1. BaAlSnH, (11-20) slab, about 11 Å thick (on the ordered crystal's own axes), with Cl for the outermost H: GGA-PBEsol electron affinity 3.7 eV
2. Rb2TeCl2Br4 in I4/m, (101) surface, 6.1 Å film: HSEsol+SOC electron affinity 3.7 eV
3. Sr3P2 in P-3m1, (10-10) surface, 17.6 Å film: r²SCAN electron affinity 3.0 eV
4. Y2Se2Te(100) in Immm, 8.4 Å film: HSE12 electron affinity 3.0 eV
5. KSnH(010) in P21/m, 6.9 Å film: HSE electron affinity 1.4 eV
6. CdHg2Zn2Te5(100) in C2, 10.0 Å film: GGA-PBEsol electron affinity 4.0 eV
7. InGa2BAs4(11-20) in R3m, 3.9 Å film: r²SCAN electron affinity 3.7 eV
8. Ag2SiAs2 in I-42d, (110) surface, 14.4 Å film: DFT-LDA electron affinity 4.3 eV